A neutral W vacancy in tetragonal calcium tungstate [I4$_{1}$/a] (W-rich conditions) was studied in r²SCAN, where its formation energy equals 13.1 eV. The (100) surface of MgV4O10·4H2O [P-1] (ending in O over H) was studied in r²SCAN+U, where its surface energy equals 0.6 J/m2. The (1 1 2) face of scheelite-type lanthanum arsenate (terminated by O over O, O and O, from the bulk band edges) was studied in HSE, where its ionization energy equals 8.3 eV. Within r²SCAN+U, the (1 0 $\bar{4}$) face of monoclinic CaFeF$_{5}$ [P2$_{1}$/c] (terminated by 2 F over CaFeF) is found to have a surface energy of 0.5 J/m2. A random solid solution of Cr$_{0.5}$Ta$_{0.5}$ [Im$\bar{3}$m] was studied in r²SCAN, where its formation energy equals 0.2 eV/atom. Within r²SCAN+rVV10, a random alloy of Cu2Ge0.267Sn0.733Te3 [Imm2] is found to have a volume of 28 Å³/atom. Within r²SCAN with HSE06 band edges, a native Sr interstitial in orthorhombic strontium tellurate [Pbcn] (remark: further charges may be stable) is found to have a transition level above valence band (+2/0) of 3.19 eV and a transition level below conduction band (+2/0) of 1.13 eV. The (0 0 1) face of anti-Ruddlesden-Popper Na$_{4}$OI$_{2}$ (terminated by I over Na, from the bulk band edges) was studied in HSE, where its ionization energy equals 5.5 eV.